Within TASK, an O vacancy with added NH near the interface of SiO2 on the polar faces of 4H-SiC (depth 0.7 Å from interface 2 into amorphous SiO$_2$, 4H-SiC C face (000-1)) (remark: one site in one model; one charge is only metastable; the passivant doesn't stay bonded at the defect; the same calculation in HSE06 missed its lab check) is found to have a thermodynamic charge-state transition energy (+2/+1) measured from the valence band top of 4H-SiC of -1.90 eV.